crystal; case; theory; remark; result
single gas-phase pair of neutral Zn and Ba atoms; lowest electronic state found, relative to the separate atoms; scalar-relativistic Hartree-Fock; not checked against measurements; "E_int at R = 2.2 Å 4.205 eV; E_int at R = 2.4 Å 2.612 eV; E_int at R = 2.6 Å 1.597 eV; E_int at R = 2.8 Å 1.008 eV; E_int at R = 3 Å 0.696 eV; E_int at R = 3.25 Å 0.548 eV"
isolated Zr atom on a suspended pristine GaS monolayer; -; rev-vdW-DF2 on r2SCAN+rVV10 geometries; "the same calculation in r2SCAN+rVV10 missed its lab check; the atom pulls one of the sheet's from its place"; E_TS (through-sheet penetration, free atom = 0) -2.72 eV
h-BN; sulfur substituting for nitrogen; r2SCAN+rVV10 with HSE06 band edges; this method missed its lab check on levels; "ZPL (h⁺ capture at q = 0) 3.89 eV; lattice reorganization energy λ (h⁺ capture, initial q = 0) 0.61 eV; mean energy of the phonons coupled to hole capture by a centre of charge 0 97 meV; lower limit of the Huang-Rhys parameter for hole capture at q = 0 6.3; ΔE_b (classical, nonradiative hole capture, q = 0) 4.45 eV; full width at half maximum of the emission band at room temperature for hole capture at charge 0 0.58 eV"
gas-phase reaction Ca(OH)2 → Ca(OH) + OH; -; a collision-limit estimate on r2SCAN-D4//PBE0-D3(BJ); not checked against measurements; "upper limit of log10 k∞ (k∞ in s⁻¹) at 200 °C -31.8; upper limit of log10 k∞ (k∞ in s⁻¹) at 300 °C -23.2; upper limit of log10 k∞ (k∞ in s⁻¹) at 400 °C -17.1"